First-principles data

polar Pca2₁ phase of ZrO2 with 6.25 cat.% La and 3.12 cat.% W, at zero stress, single quasirandom Zr29La2WO64 supercell without domain walls, tensor axes: 1 long axis, 3 along P (P = 0 in fluorite)
functional: r2SCAN+rVV10
remark: not checked against measurements
stiffness tensor element c44: 82 GPa
stiffness tensor element c55: 77 GPa
stiffness tensor element c66: 112 GPa

polar orthorhombic (Pca21) Hf0.5Zr0.5O2 with Sm on 6.25% of the cation sites and compensating vacancies on 1.56% of the O sites, stress-free, one quasi-random Hf15Zr15Sm2O63 cell, single domain, axis 1 the long one and 3 along the polarization as counted from fluorite
functional: r2SCAN+rVV10
remark: not checked against measurements
stiffness tensor element c44: 87 GPa
stiffness tensor element c55: 82 GPa
stiffness tensor element c66: 116 GPa

polar orthorhombic (Pca21) HfO2 with Ca on 3.12% of the cation sites and Nb on 6.25% of the cation sites, stress-free, one quasi-random Hf29Nb2CaO64 cell, single domain, axis 1 the long one and 3 along the polarization as counted from fluorite
functional: HSE
remark: not checked against measurements
stiffness tensor element c44: 95 GPa
stiffness tensor element c55: 87 GPa
stiffness tensor element c66: 130 GPa

polar orthorhombic (Pca21) Hf0.5Zr0.5O2 with Al on 6.25% of the cation sites and compensating vacancies on 1.56% of the O sites, stress-free, one quasi-random Hf15Zr15Al2O63 cell, single domain, axis 1 the long one and 3 along the polarization as counted from fluorite
functional: HSE
remark: not checked against measurements
stiffness tensor element c44: 75 GPa
stiffness tensor element c55: 54 GPa
stiffness tensor element c66: 96 GPa

Pca21-phase ZrO2 with Mo on 12.5% and vacancies on 6.25% of the cation sites, the vacancies compensating the dopant charge, at zero stress, single quasirandom Zr26Mo4O64 supercell without domain walls, tensor axes: 1 long axis, 3 along P (P = 0 in fluorite)
functional: r2SCAN+rVV10
remark: not checked against measurements
stiffness tensor element c44: 61 GPa
stiffness tensor element c55: 40 GPa
stiffness tensor element c66: 75 GPa

titanium-doped Hf0.5Zr0.5O2 in the polar Pca2_1 phase, Ti on 6.25% of cation sites, (111) thin film under -2% epitaxial strain, equal biaxial, one Hf15Zr15Ti2O64 SQS supercell, single-domain, Cartesian 1 along the longest lattice vector of the polar cell, 3 along +P with fluorite as the zero of polarization
functional: r²SCAN
remark: not checked against measurements
stiffness tensor element c44: 91 GPa
stiffness tensor element c55: 94 GPa
stiffness tensor element c66: 135 GPa

polar orthorhombic (Pca21) Hf0.5Zr0.5O2 with W on 12.5% of the cation sites and compensating vacancies on 6.25% of the cation sites, stress-free, one quasi-random Zr14Hf12W4O64 cell, single domain, axis 1 the long one and 3 along the polarization as counted from fluorite
functional: LDA
remark: not checked against measurements
stiffness tensor element c44: 62 GPa
stiffness tensor element c55: 16 GPa
stiffness tensor element c66: 88 GPa

ZrO2:Ga (Pca2₁, 6.25% cation-site substitution, 1.56% of O sites vacant for charge balance), (001) thin film under 0% epitaxial strain, equal biaxial, one Zr30Ga2O63 SQS supercell, single-domain, Cartesian 1 along the longest lattice vector of the polar cell, 3 along +P with fluorite as the zero of polarization
functional: GGA-PBEsol
remark: not checked against measurements
stiffness tensor element c44: 66 GPa
stiffness tensor element c55: 58 GPa
stiffness tensor element c66: 94 GPa

polar orthorhombic (Pca21) HfO2 with Ti on 12.5% of the cation sites, stress-free, one quasi-random Hf28Ti4O64 cell, single domain, axis 1 the long one and 3 along the polarization as counted from fluorite
functional: r²SCAN
remark: not checked against measurements
stiffness tensor element c44: 88 GPa
stiffness tensor element c55: 74 GPa
stiffness tensor element c66: 124 GPa

Hf0.5Zr0.5O2:Ga (Pca2₁, 6.25% cation-site substitution, 1.56% of O sites vacant for charge balance), at zero stress, single quasirandom Hf15Zr15Ga2O63 supercell without domain walls, tensor axes: 1 long axis, 3 along P (P = 0 in fluorite)
functional: GGA-PBEsol
remark: not checked against measurements
stiffness tensor element c44: 70 GPa
stiffness tensor element c55: 65 GPa
stiffness tensor element c66: 102 GPa

polar orthorhombic (Pca21) HfO2 with Ta on 3.12% of the cation sites and N on 1.56% of the anion sites, stress-free, one quasi-random Hf31TaO63N cell, single domain, axis 1 the long one and 3 along the polarization as counted from fluorite
functional: HSE
remark: not checked against measurements
stiffness tensor element c44: 100 GPa
stiffness tensor element c55: 92 GPa
stiffness tensor element c66: 135 GPa

Al,Sc-codoped polar orthorhombic (Pca2_1) ZrO2 with Al on 3.12% and Sc on 3.12% of the cation sites and compensating vacancies on 1.56% of the O sites, at zero stress, single quasirandom Zr30AlScO63 supercell without domain walls, tensor axes: 1 long axis, 3 along P (P = 0 in fluorite)
functional: r2SCAN+rVV10
remark: not checked against measurements
stiffness tensor element c44: 67 GPa
stiffness tensor element c55: 66 GPa
stiffness tensor element c66: 105 GPa

Y,Sc-codoped polar orthorhombic (Pca2_1) ZrO2 with Y on 3.12% and Sc on 3.12% of the cation sites and compensating vacancies on 1.56% of the O sites, at zero stress, single quasirandom Zr30YScO63 supercell without domain walls, tensor axes: 1 long axis, 3 along P (P = 0 in fluorite)
functional: LDA
remark: not checked against measurements
stiffness tensor element c44: 80 GPa
stiffness tensor element c55: 84 GPa
stiffness tensor element c66: 117 GPa

cerium-doped ZrO2 in the polar Pca2_1 phase, Ce on 6.25% of cation sites, (001) thin film under -3% epitaxial strain, equal biaxial, one Zr30Ce2O64 SQS supercell, single-domain, Cartesian 1 along the longest lattice vector of the polar cell, 3 along +P with fluorite as the zero of polarization
functional: r²SCAN
remark: not checked against measurements
stiffness tensor element c44: 89 GPa
stiffness tensor element c55: 96 GPa
stiffness tensor element c66: 144 GPa

Hf0.5Zr0.5O2:Al (Pca2₁, 6.25% cation-site substitution, 1.56% of O sites vacant for charge balance), (001) thin film under -2% epitaxial strain, equal biaxial, one Hf15Zr15Al2O63 SQS supercell, single-domain, Cartesian 1 along the longest lattice vector of the polar cell, 3 along +P with fluorite as the zero of polarization
functional: r2SCAN+rVV10
remark: not checked against measurements
stiffness tensor element c44: 76 GPa
stiffness tensor element c55: 79 GPa
stiffness tensor element c66: 124 GPa

polar orthorhombic (Pca21) HfO2 with Sr on 6.25% of the cation sites and compensating vacancies on 3.12% of the O sites, stress-free, one quasi-random Hf30Sr2O62 cell, single domain, axis 1 the long one and 3 along the polarization as counted from fluorite
functional: r2SCAN+rVV10
remark: not checked against measurements
stiffness tensor element c44: 92 GPa
stiffness tensor element c55: 82 GPa
stiffness tensor element c66: 113 GPa

polar orthorhombic (Pca21) ZrO2 with Lu on 6.25% of the cation sites and compensating vacancies on 1.56% of the O sites, stress-free, one quasi-random Zr30Lu2O63 cell, single domain, axis 1 the long one and 3 along the polarization as counted from fluorite
functional: r2SCAN+rVV10
remark: not checked against measurements
stiffness tensor element c44: 82 GPa
stiffness tensor element c55: 79 GPa
stiffness tensor element c66: 113 GPa

HfO2:La (Pca2₁, 6.25% cation-site substitution, 1.56% of O sites vacant for charge balance), (111) thin film under 0% epitaxial strain, equal biaxial, one Hf30La2O63 SQS supercell, single-domain, Cartesian 1 along the longest lattice vector of the polar cell, 3 along +P with fluorite as the zero of polarization
functional: GGA-PBEsol
remark: not checked against measurements
stiffness tensor element c44: 85 GPa
stiffness tensor element c55: 79 GPa
stiffness tensor element c66: 113 GPa

polar orthorhombic (Pca21) ZrO2 with La on 6.25% of the cation sites and Mo on 3.12% of the cation sites, stress-free, one quasi-random Zr29La2MoO64 cell, single domain, axis 1 the long one and 3 along the polarization as counted from fluorite
functional: r2SCAN+rVV10
remark: not checked against measurements
stiffness tensor element c44: 81 GPa
stiffness tensor element c55: 73 GPa
stiffness tensor element c66: 109 GPa

polar Pca2₁ phase of Hf0.5Zr0.5O2 with 3.12 cat.% Mg and 3.12 cat.% W, at zero stress, single quasirandom Hf15Zr15MgWO64 supercell without domain walls, tensor axes: 1 long axis, 3 along P (P = 0 in fluorite)
functional: r²SCAN
remark: not checked against measurements
stiffness tensor element c44: 87 GPa
stiffness tensor element c55: 80 GPa
stiffness tensor element c66: 120 GPa

germanium-doped ZrO2 in the polar Pca2_1 phase, Ge on 6.25% of cation sites, (001) thin film under 0% epitaxial strain, equal biaxial, one Zr30Ge2O64 SQS supercell, single-domain, Cartesian 1 along the longest lattice vector of the polar cell, 3 along +P with fluorite as the zero of polarization
functional: r2SCAN+rVV10
remark: not checked against measurements
stiffness tensor element c44: 80 GPa
stiffness tensor element c55: 63 GPa
stiffness tensor element c66: 102 GPa

Si-doped polar orthorhombic (Pca2_1) ZrO2 with Si on 6.25% of the cation sites and uncompensated vacancies on 3.12% of the O sites, at zero stress, single quasirandom Zr30Si2O62 supercell without domain walls, tensor axes: 1 long axis, 3 along P (P = 0 in fluorite)
functional: HSE
remark: not checked against measurements
stiffness tensor element c44: 78 GPa
stiffness tensor element c55: 46 GPa
stiffness tensor element c66: 89 GPa

Hf0.5Zr0.5O2:Er (Pca2₁, 12.5% cation-site substitution, 3.12% of O sites vacant for charge balance), at zero stress, single quasirandom Hf14Zr14Er4O62 supercell without domain walls, tensor axes: 1 long axis, 3 along P (P = 0 in fluorite)
functional: GGA-PBEsol
remark: not checked against measurements
stiffness tensor element c44: 69 GPa
stiffness tensor element c55: 58 GPa
stiffness tensor element c66: 94 GPa

Hf0.5Zr0.5O2:Y (Pca2₁, 18.8% cation-site substitution, 4.69% of O sites vacant for charge balance), at zero stress, single quasirandom Hf13Zr13Y6O61 supercell without domain walls, tensor axes: 1 long axis, 3 along P (P = 0 in fluorite)
functional: r2SCAN+rVV10
remark: not checked against measurements; the polar phase is strongly distorted; a more distorted form of the stress-free polar phase is lower
stiffness tensor element c44: 72 GPa
stiffness tensor element c55: 64 GPa
stiffness tensor element c66: 88 GPa